Calculated properties

W2Se3Te (space group P-3m1), Te_W^{×} center (next to 6 Se), 36-atom cell, μ_i = μ_i(pure element) | vdW-DF-cx (remark: doubtful: it includes the strain energy of another functional's geometry) | formation enthalpy 4.5 eV
SnMgO2, two-dimensional structure | PBE | calculated band-gap energy 2.4 eV
Zr2CSe (space group R-3m) | PBEsol | unit-cell edge length a 3.453 Å | length of lattice vector c 18.78 Å
3R-indium(II) selenide, two-dimensional structure, 2 layers thick | PBE+D3(BJ) | calculated smallest direct gap 1.104 eV [experimental value: bulk InSe (rhombohedral, R3m): smallest direct gap 1.35 eV]
black arsenic, two-dimensional structure, 2 layers thick | PBE+D3(BJ) | mean density of states in a window of roughly ±0.2 eV centred on E_F 0.038 states/eV per atom
FeSi-type PtAl, Al_Pt^{×} center, 32-atom simulation cell | PBEsol | mean density of states in a window of roughly ±0.4 eV centred on E_F 0.178 states/eV per atom
PdAuSn2(10-10) (space group P-3m1), 11.0 Å thick layer | PBE | workfunction 4.2 eV
TaMoC2(11-20) (space group P-6m2), 7.3 Å thick layer | LDA | surface formation energy 3.5 J m⁻²
rock-salt lithium chloride(110) (space group Fm-3m), 20.0 Å thick layer | HSE06@PBE | electron affinity (EA) 1.3 eV
vanadium(IV) selenide (space group P-3m1), two-dimensional structure, 1-layer-thick film | PBE+D3(BJ) | cleaving energy 0.6 J m⁻²
MgHfTiO5 (space group C2/m) | HSEsol | calculated smallest direct gap 4.514 eV
SrCa3Pb2Ti2O12 (space group P-4) | PBEsol | formation enthalpy -2.5 eV/atom